DFT results

compound; space group; theory; remark; result
Sr₂Tc₂Ge₂N; C2/m, #12; r2SCAN meta-GGA; -; "electric field gradient Vzz at Sr -2.54 ×10²¹ V/m²; Sr quadrupolar asymmetry parameter ηQ 0.00; magnitude of e²qQ/h at the Sr site 18.7 MHz; Sr NQR frequency ν_NQR (highest line) 3.12 MHz; electric field gradient Vzz at Tc -6.50 ×10²¹ V/m²; Tc quadrupolar asymmetry parameter ηQ 0.11"
TmPaS₄; P2/m, #10; HSE06 hybrid DFT; 4f levels left out; calculated Eg 2.41 eV
MnRh₄CuIn₂; P4/mmm, #123; r2SCAN meta-GGA; -; "dNN(Rh–Cu) 2.68 Å; dNN(Rh–In) 2.68 Å; dNN(Mn–Rh) 2.69 Å"
CuTaNbTe₄; Pm, #6; r2SCAN meta-GGA; -; "number of electrons in occupied 3d states per Cu atom 9.8; Cu 3d-band center vs. EF (occupied states) -2.73 eV; number of electrons in occupied 5d states per Ta atom 4.1; Ta 5d-band center vs. EF (occupied states) -2.37 eV; number of electrons in occupied 4d states per Nb atom 4.4; Nb 4d-band center vs. EF (occupied states) -2.18 eV"
CaNiSbO(PO4)2; Pnma; r2SCAN+U; -; ΔE to next VB (same spin) 0.00 eV
TaNi2B2; I4/mmm; r2SCAN meta-GGA; -; "shortest B–B distance 1.75 Å; dNN(Ni–B) 2.11 Å; dNN(Ta–B) 2.50 Å"
BaLa₂Pd₉; R3̄m, #166; r2SCAN meta-GGA; metallic, and in good metals electrons carry most of the heat; "Pugh's ratio B/G 3.70; longitudinal wave velocity 3.99 km s⁻¹; transverse elastic wave velocity vt 1.78 km s⁻¹; mean sound velocity vm 2.01 km s⁻¹; ΘD 222 K; minimal lattice thermal conductivity (k_min) 0.58 W/(m·K)"
CaLaNi₄Ge₄; P4/mmm, #123; r2SCAN meta-GGA; -; "number of electrons in occupied 5d states per La atom 2.3; La 5d-band center vs. EF (occupied states) -2.80 eV; number of electrons in occupied 4f states per La atom 0.2; La 4f-band center vs. EF (occupied states) -2.08 eV; number of electrons in occupied 3d states per Ni atom 8.9; Ni 3d-band center vs. EF (occupied states) -2.00 eV"
Sc₅Al; Cmmm, #65; r2SCAN meta-GGA; -; "logarithmic volume derivative of the magnetic moment 0.91; bulk modulus of elasticity 62.3 GPa"
Zr₂Mo; C2/m, #12; r2SCAN meta-GGA; -; "unscreened intraband plasma energy 4.50 eV; unscreened plasma energy (minimum over polarisation directions) 3.54 eV; lowest volume plasmon energy Ep 12.82 eV; solar absorptivity of the opaque material 40 %; visible light transmittance of a 10 nm film 19 %; hyperbolic spectral bandwidth Δ(ħω) 0.00 eV"
C₁₂H₁₁NO₂; P1̄, #2; r2SCAN with spin–orbit coupling; -; r2SCAN Eg w/ SOC 2.63 eV
CaSe₂; I4/mcm, #140; r2SCAN meta-GGA; -; valence-band separation Ev1 − Ev2 1.28 eV
(NH₄)₂PdBr₆; Fm3̄m, #225; r2SCAN+rVV10; -; valence-band separation Ev1 − Ev2 0.00 eV
BaSe₂S; Cc, #9; r2SCAN+rVV10 shifted to the HSE06 gap; -; "long-wavelength index of refraction 2.44; optical dielectric constant 5.95; index of refraction at 589 nm 2.67; double refraction at long wavelengths 0.450; double refraction for 589 nm light 0.612; Abbe's number 7.1"
Zr₆AsS₂; Pnnm, #58; r2SCAN meta-GGA; -; "number of electrons in occupied 4d states per Zr atom 3.2; Zr 4d-band center vs. EF (occupied states) -1.96 eV; number of electrons in occupied 4s states per As atom 1.5; As 4s-band center vs. EF (occupied states) -11.97 eV; number of electrons in occupied 4p states per As atom 3.7; As 4p-band center vs. EF (occupied states) -4.10 eV"
Sc2NiPdGa4; Amm2; r2SCAN meta-GGA; -; "shear elastic modulus 60.9 GPa; Young's modulus (Y) 156 GPa; Poisson's ratio (μ) 0.28; volumetric mass density 6.89 g/cm^3; bulk modulus of elasticity 118 GPa; universal anisotropy index A^U 0.72"